First-principles data

formula	symmetry	system	method	remark	result
KPd2O3	#166	neutral Va_Pd (6-fold site), 24-atom cell	vdW-DF-C09	doubtful: the moment doesn't fit the electron count, so bands are partly filled on this k-mesh	total spin moment per cell 1.394 μB; maximum atom-resolved spin moment 0.206 μB
Mg2GeSiN4	#7	O_N (site 4 of 4), 1 in 16	r2SCAN meta-GGA	-	total spin moment per cell 0.998 μB; maximum atom-resolved spin moment 0.303 μB
TiAl3O6	#146	neutral Va_Al (site 3 of 3), 40-atom cell	DFT (PBEsol)	-	total spin moment per cell 1 μB; maximum atom-resolved spin moment 0.327 μB
LiCuBr2	Pmn21	Cd substituting for Cu, 25% Cd	DFT (PBE)	doubtful	total spin moment per cell 0.450 μB; maximum atom-resolved spin moment 0.096 μB
1T-SnSe2	P-3m1	In substituting for Sn, 1 in 9	r²SCAN+D3(BJ)	doubtful: the moment doesn't fit the electron count, so bands are partly filled on this k-mesh	total spin moment per cell 0.500 μB; maximum atom-resolved spin moment 0.061 μB
GeSiO4	#20	neutral Va_Si, 24-atom cell	r2SCAN meta-GGA	-	total spin moment per cell 4 μB
InGaPAs	#156	neutral Va_In (next to 4 As), 36-atom cell	DFT (PBE)	doubtful	total spin moment per cell 0.008 μB; maximum atom-resolved spin moment 0.001 μB
AlN	F-43m	Ge substituting for Al, 1 in 27	PBE+D3	doubtful	total spin moment per cell 0.319 μB; maximum atom-resolved spin moment 0.013 μB
RbKAs2F12	P-1	Si substituting for As, 1 in 4	DFT (PBEsol)	-	total spin moment per cell 1 μB; maximum atom-resolved spin moment 0.147 μB
KCoO2	#67	Ca_K, 1 in 8	DFT (PBEsol)	doubtful	total spin moment per cell 0.177 μB; maximum atom-resolved spin moment 2.513 μB
Al2PAs	#160	Ge_Al (next to 1 As and 3 P), 1 in 14	r2SCAN meta-GGA	-	total spin moment per cell 0.999 μB; maximum atom-resolved spin moment 0.143 μB
tetragonal SrTiO3	I4/mcm	Br substituting for O (4-fold site), 16.7% Br	DFT (PBE)	-	total spin moment per cell 1 μB; maximum atom-resolved spin moment 0.379 μB